Calculated properties

Task: estimate the DFT-PBEsol result for the (1 1 0) WCuAl4 surface (Cmme, orthorhombic) (slab thickness = 4.5 Å).
Answer: work function 4.37 eV